First-principles data

DFT-HSE06 predicts that the (Va_Si–Se_Si) defect complex in diamond cubic silicon [Fd-3m] (charge +1, spin 1/2, about Cs symmetry, nucleus: Si with 3 Si at 2.36 to 2.48 Å, 3.68 Å from the atom with the most spin, mean of 2 alike) (remark: the isotropic part lacks core polarization) has a ²⁹Si isotropic hyperfine coupling constant of -35.7 MHz and a ²⁹Si anisotropic HFCC A_aniso (A∥ = A_iso + 2A_aniso) of -2.34 MHz. r2SCAN on HSE06 geometries gives a vacancy of N in Si2N2O [Cmc21] (charge +2, spin 1/2, about C1 symmetry, nucleus: Si with 1 O at 1.67 Å and 3 N at 1.71 to 1.72 Å, 5.17 Å from the atom with the most spin) (remark: this charge is never the stable one; the isotropic part lacks core polarization) a ²⁹Si isotropic hyperfine coupling constant of -10.6 MHz and a ²⁹Si anisotropic HFCC A_aniso (A∥ = A_iso + 2A_aniso) of -1.24 MHz. DFT-HSE06 gives Fe on Si's site in 4H-SiC [P63mc] (4H polytype, charge +1, spin 3/2, on the hexagonal site of Si, about C3v symmetry, nucleus: Si with 4 C at 1.88 to 1.89 Å, 3.08 Å from the atom with the most spin, mean of 3 alike) (remark: the ground state is unsure; the isotropic part lacks core polarization) a ²⁹Si isotropic hyperfine coupling constant of -2.48 MHz and a ²⁹Si anisotropic HFCC A_aniso (A∥ = A_iso + 2A_aniso) of -0.80 MHz. r2SCAN on HSE06 geometries gives a B_Si center in quartz (silicon dioxide) [P3_221] (charge +1, spin 1, about C2 symmetry, nucleus: Si with 4 O at 1.59 to 1.69 Å, 1.69 Å from the atom with the most spin, mean of 2 alike) (remark: a lower, rearranged state exists; HSE06, which gave the structure, may spread the hole too far; the isotropic part lacks core polarization) a ²⁹Si isotropic hyperfine coupling constant of 11.1 MHz and a ²⁹Si anisotropic HFCC A_aniso (A∥ = A_iso + 2A_aniso) of -0.29 MHz. PBEsol on HSE06 geometries predicts that a N_Si center in beta-silicon nitride [P6_3/m] (charge 0, spin 1/2, about C1 symmetry, nucleus: Si with 4 N at 1.71 to 1.77 Å, 2.63 Å from the atom with the most spin) (remark: the isotropic part lacks core polarization) has a ²⁹Si isotropic hyperfine coupling constant of -33.1 MHz and a ²⁹Si anisotropic HFCC A_aniso (A∥ = A_iso + 2A_aniso) of -2.31 MHz.